{"formula": "non-crystalline In-Ga oxide of metal composition In:Ga = 1:5", "case": "O atom (bonded to 3 Ga at 1.85 to 2.00 Å), quenched, defect-free, sample ID 6", "xc": "r²SCAN", "remark": "such values missed their lab check; a learned potential made the glass", "quadrupole coupling C_Q of ¹⁷O [MHz]": 5.53, "field-gradient asymmetry η": 0.48}
{"formula": "non-crystalline In-Ga oxide of metal composition In:Ga = 2:1", "case": "O atom (bonded to 2 In and 1 Ga; 3.99 Å from the defect) (the higher in coupling of 2 such) at an O vacancy holding one H (charge -1; as H on metal; the missing O was bonded to 4 In; nearest metals In at 2.0 Å, In at 2.2 Å, In at 2.4 Å, In at 2.6 Å and Ga at 3.4 Å)", "xc": "LAK on r2SCAN geometries", "remark": "such values missed their lab check; a learned potential made the glass; it may ionize in a larger cell; metals trap two of the electrons, and in HSE06 such forms are almost never as stable as charge +1; includes a lasting rearrangement of the glass", "quadrupole coupling C_Q of ¹⁷O [MHz]": 5.22}
{"formula": "non-crystalline In-Zn oxide of metal composition In:Zn = 1:3", "case": "O atom (bonded to 1 In and 3 Zn; 3.05 Å from the defect) at an O vacancy (charge +2; the missing O was bonded to 1 In and 3 Zn; nearest metals Zn at 2.3 Å, Zn at 2.3 Å, Zn at 2.5 Å, In at 2.5 Å and Zn at 3.1 Å)", "xc": "LAK on r2SCAN geometries", "remark": "such values missed their lab check; a learned potential made the glass; includes a lasting rearrangement of the glass", "quadrupole coupling C_Q of ¹⁷O [MHz]": -0.34}
{"formula": "amorphous multicomponent oxide with In, Ga and Zn cations in a mole ratio of 5:1:6", "case": "O atom (bonded to 2 In and 1 Zn; to 2 In and 2 Zn without the defect; 2.78 Å from the defect) at interstitial H (charge -1; as a hydroxyl; nearest metals Ga at 2.4 Å, In at 2.5 Å, Ga at 2.5 Å, Zn at 2.6 Å and Zn at 2.6 Å)", "xc": "r²SCAN", "remark": "such values missed their lab check; a learned potential made the glass; it may ionize in a larger cell; metals trap two of the electrons, and in HSE06 such forms are almost never as stable as charge +1; includes a lasting rearrangement of the glass", "quadrupole coupling C_Q of ¹⁷O [MHz]": 4.91, "field-gradient asymmetry η": 0.87}
{"formula": "amorphous In-Ga-Zn oxide (In:Ga:Zn = 3:1:1)", "case": "O atom (bonded to 3 In and 1 Ga; 3.55 Å from the defect) at interstitial H (charge +1; as a hydroxyl; nearest metals Zn at 2.3 Å, In at 2.6 Å, In at 2.6 Å, In at 2.6 Å and In at 3.0 Å)", "xc": "LAK on r2SCAN geometries", "remark": "such values missed their lab check; a learned potential made the glass; the structure isn't a minimum in HSE06; includes a lasting rearrangement of the glass; the sign means little, as η is near 1", "quadrupole coupling C_Q of ¹⁷O [MHz]": 1.87}
{"formula": "In2O3 in the amorphous state", "case": "O atom (bonded to 4 In at 2.17 to 2.19 Å), quenched, defect-free, sample ID 7", "xc": "HSE06 on r2SCAN geometries", "remark": "such values missed their lab check; a learned potential made the glass; the sign means little, as η is near 1", "quadrupole coupling C_Q of ¹⁷O [MHz]": 1.16}
{"formula": "amorphous multicomponent oxide with In, Ga and Zn cations in a mole ratio of 3:2:1", "case": "O atom (bonded to 2 In, 1 Ga and 1 Zn; 3.49 Å from the defect) at an O vacancy with one H 2.3 Å away (charge -1; as H on metal; the missing O was bonded to 2 In and 2 Ga; the metals nearest to the vacant site are In at 1.8 Å, Ga at 2.2 Å, In at 2.4 Å, Ga at 2.4 Å and In at 2.8 Å)", "xc": "LAK on r2SCAN geometries", "remark": "such values missed their lab check; a learned potential made the glass; metals trap two of the electrons, and in HSE06 such forms are almost never as stable as charge +1; the sign means little, as η is near 1", "quadrupole coupling C_Q of ¹⁷O [MHz]": 2.14}
{"formula": "amorphous multicomponent oxide with In, Ga and Zn cations in a mole ratio of 4:1:1", "case": "O atom (bonded to 3 In and 1 Ga; 3.14 Å from the defect) at an O vacancy holding one H (charge +1; as H on metal; the missing O was bonded to 2 In and 1 Ga; nearest metals Ga at 1.7 Å, In at 2.4 Å, In at 2.6 Å, In at 3.3 Å and In at 3.6 Å)", "xc": "r²SCAN", "remark": "such values missed their lab check; a learned potential made the glass; the sign means little, as η is near 1", "quadrupole coupling C_Q of ¹⁷O [MHz]": 1.97, "field-gradient asymmetry η": 0.95}
{"formula": "non-crystalline In-Ga oxide of metal composition In:Ga = 1:2", "case": "O atom (of a hydroxyl; neighbours Ga at 1.89 Å (which has 5 O), Ga at 1.94 Å (4 O); H at 0.984 Å; 0.98 Å from the defect) at an O vacancy holding two H (charge +2; as one H on metal and a hydroxyl; the missing O was bonded to 3 Ga; nearest metals Ga at 2.0 Å, Ga at 2.1 Å, Ga at 2.3 Å, Ga at 2.8 Å and Ga at 3.1 Å)", "xc": "HSE06 on r2SCAN geometries", "remark": "such values missed their lab check; a learned potential made the glass", "quadrupole coupling C_Q of ¹⁷O [MHz]": 7.50, "field-gradient asymmetry η": 0.51}
{"formula": "non-crystalline Ga-Zn oxide of metal composition Ga:Zn = 1:5", "case": "O atom (neighbours Ga at 1.83 Å (which has 4 O), Zn at 1.90 Å (4 O), Zn at 2.09 Å (3 O); 2.58 Å from the defect) at an O vacancy with one H 2.1 Å away (charge -1; as H on metal; the missing O was bonded to 1 Ga and 2 Zn; the metals nearest to the vacant site are Ga at 1.4 Å, Zn at 1.7 Å, Zn at 1.7 Å, Zn at 2.9 Å and Ga at 3.2 Å)", "xc": "r²SCAN", "remark": "such values missed their lab check; a learned potential made the glass; metals trap two of the electrons, and in HSE06 such forms are almost never as stable as charge +1", "quadrupole coupling C_Q of ¹⁷O [MHz]": 4.38, "field-gradient asymmetry η": 0.73}
{"formula": "amorphous In-Zn oxide (In:Zn = 2:1)", "case": "O atom (bonded to 1 In and 3 Zn at 2.00 to 2.09 Å), defect-free, quenched sample 7", "xc": "r²SCAN", "remark": "such values missed their lab check; a learned potential made the glass", "quadrupole coupling C_Q of ¹⁷O [MHz]": 4.19, "field-gradient asymmetry η": 0.67}
{"formula": "Ga2O3 in the amorphous state", "case": "O atom (bonded to 3 Ga at 1.84 to 1.99 Å) (the higher in coupling of 2 such), quenched, defect-free, sample ID 8", "xc": "r²SCAN", "remark": "such values missed their lab check; a learned potential made the glass", "quadrupole coupling C_Q of ¹⁷O [MHz]": 5.88, "field-gradient asymmetry η": 0.72}
{"formula": "amorphous multicomponent oxide with In, Ga and Zn cations in a mole ratio of 2:1:2", "case": "O atom (bonded to 1 Ga and 3 Zn; 2.81 Å from the defect) at an O vacancy holding one H (charge +1; as H on metal; the missing O was bonded to 1 In, 1 Ga and 1 Zn; nearest metals Ga at 1.9 Å, Zn at 2.2 Å, Zn at 2.7 Å, In at 3.0 Å and Ga at 3.7 Å)", "xc": "HSE06 on r2SCAN geometries", "remark": "such values missed their lab check; a learned potential made the glass", "quadrupole coupling C_Q of ¹⁷O [MHz]": 4.26}
{"formula": "a-InGaZnO4 (cooling rate 3 K/ps)", "case": "O atom (bonded to 2 In and 2 Ga; 2.84 Å from the defect) at an O vacancy with one H 2.9 Å away (charge -1; as H on metal; the missing O was bonded to 3 In; the metals nearest to the vacant site are In at 1.9 Å, In at 1.9 Å, In at 2.0 Å, Zn at 2.9 Å and Ga at 3.5 Å)", "xc": "HSE06 on r2SCAN geometries", "remark": "such values missed their lab check; a learned potential made the glass; metals trap two of the electrons, and in HSE06 such forms are almost never as stable as charge +1; includes a lasting rearrangement of the glass", "quadrupole coupling C_Q of ¹⁷O [MHz]": -3.91}
{"formula": "amorphous Ga-Zn oxide (Ga:Zn = 1:1)", "case": "O atom (bonded to 2 Ga and 1 Zn at 1.85 to 2.00 Å), defect-free, quenched sample 8", "xc": "r²SCAN", "remark": "such values missed their lab check; a learned potential made the glass", "quadrupole coupling C_Q of ¹⁷O [MHz]": 5.33, "field-gradient asymmetry η": 0.74}
{"formula": "non-crystalline In-Zn oxide of metal composition In:Zn = 1:5", "case": "O atom (bonded to 2 In and 2 Zn; 3.29 Å from the defect) at an O vacancy holding one H (charge +1; as H on metal; the missing O was bonded to 2 In and 2 Zn; nearest metals Zn at 1.9 Å, In at 2.2 Å, In at 2.4 Å, Zn at 2.7 Å and Zn at 3.6 Å)", "xc": "r²SCAN", "remark": "such values missed their lab check; a learned potential made the glass", "quadrupole coupling C_Q of ¹⁷O [MHz]": 4.24, "field-gradient asymmetry η": 0.62}
{"formula": "amorphous multicomponent oxide with In, Ga and Zn cations in a mole ratio of 1:1:4", "case": "O atom (bonded to 1 In, 1 Ga and 2 Zn; 3.68 Å from the defect) at an O vacancy (charge 0; the missing O was bonded to 1 Ga and 2 Zn; nearest metals Ga at 1.5 Å, Zn at 1.7 Å, Zn at 2.2 Å, Zn at 3.1 Å and Zn at 3.2 Å)", "xc": "HSE06 on r2SCAN geometries", "remark": "such values missed their lab check; a learned potential made the glass", "quadrupole coupling C_Q of ¹⁷O [MHz]": 2.99}
{"formula": "amorphous multicomponent oxide with In, Ga and Zn cations in a mole ratio of 1:2:1", "case": "O atom (bonded to 1 In, 1 Ga and 1 Zn; 2.68 Å from the defect) at an O vacancy (charge +2; the missing O was bonded to 1 In, 1 Ga and 1 Zn; nearest metals In at 2.1 Å, Zn at 2.3 Å, Ga at 2.6 Å, Ga at 3.7 Å and Ga at 3.9 Å)", "xc": "r²SCAN", "remark": "such values missed their lab check; a learned potential made the glass", "quadrupole coupling C_Q of ¹⁷O [MHz]": 5.24, "field-gradient asymmetry η": 0.64}
{"formula": "amorphous Ga-Zn oxide (Ga:Zn = 2:1)", "case": "O atom (bonded to 2 Ga and 2 Zn; 3.00 Å from the defect) at an O vacancy (charge +2; the missing O was bonded to 2 Ga and 1 Zn; nearest metals Ga at 1.9 Å, Ga at 2.0 Å, Zn at 2.0 Å, Zn at 3.2 Å and Ga at 3.3 Å)", "xc": "HSE06 on r2SCAN geometries", "remark": "such values missed their lab check; a learned potential made the glass; includes a lasting rearrangement of the glass; the sign means little, as η is near 1", "quadrupole coupling C_Q of ¹⁷O [MHz]": -2.12}
{"formula": "non-crystalline In-Zn oxide of metal composition In:Zn = 5:1", "case": "O atom (bonded to 4 In; 3.06 Å from the defect) at an O vacancy (charge +2; the missing O was bonded to 3 In; nearest metals In at 2.3 Å, In at 2.5 Å, In at 2.8 Å, In at 3.2 Å and In at 3.2 Å)", "xc": "HSE06 on r2SCAN geometries", "remark": "such values missed their lab check; a learned potential made the glass; the sign means little, as η is near 1", "quadrupole coupling C_Q of ¹⁷O [MHz]": 2.39}
{"formula": "amorphous multicomponent oxide with In, Ga and Zn cations in a mole ratio of 10:1:1", "case": "O atom (bonded to 4 In; 3.06 Å from the defect) at an O vacancy (charge 0; the missing O was bonded to 3 In; nearest metals In at 2.1 Å, In at 2.2 Å, In at 2.8 Å, In at 3.6 Å and In at 3.6 Å)", "xc": "HSE06 on r2SCAN geometries", "remark": "such values missed their lab check; a learned potential made the glass; it may ionize in a larger cell; includes a lasting rearrangement of the glass", "quadrupole coupling C_Q of ¹⁷O [MHz]": 3.04}
{"formula": "amorphous In-Ga-Zn oxide (In:Ga:Zn = 5:1:3)", "case": "O atom (bonded to 1 Ga and 3 Zn at 1.87 to 2.11 Å), defect-free, quenched sample 5", "xc": "r²SCAN", "remark": "such values missed their lab check; a learned potential made the glass; the sign means little, as η is near 1", "quadrupole coupling C_Q of ¹⁷O [MHz]": -2.82, "field-gradient asymmetry η": 0.93}
{"formula": "amorphous In-Ga-Zn oxide (In:Ga:Zn = 2:1:3)", "case": "O atom (bonded to 1 In, 1 Ga and 2 Zn; 3.20 Å from the defect) at an O vacancy (charge 0; the missing O was bonded to 2 In, 1 Ga and 1 Zn; nearest metals In at 2.3 Å, In at 2.4 Å, Zn at 2.5 Å, Ga at 3.0 Å and Zn at 3.2 Å)", "xc": "LAK on r2SCAN geometries", "remark": "such values missed their lab check; a learned potential made the glass", "quadrupole coupling C_Q of ¹⁷O [MHz]": 1.63}
{"formula": "non-crystalline Ga-Zn oxide of metal composition Ga:Zn = 1:2", "case": "O atom (bonded to 1 Ga and 2 Zn at 1.81 to 1.98 Å), quenched, defect-free, sample ID 3", "xc": "r²SCAN", "remark": "such values missed their lab check; a learned potential made the glass; the sign means little, as η is near 1", "quadrupole coupling C_Q of ¹⁷O [MHz]": 4.80, "field-gradient asymmetry η": 0.95}